DFT results

According to r²SCAN+rVV10, a Br atom (bonded to 3 F) of gaseous bromine trifluoride (BrF3) (one molecule in free space) has a length of the shortest bromine–fluorine bond of 1.74 Å and a maximum bond distance r_max(Br–F) of 1.83 Å.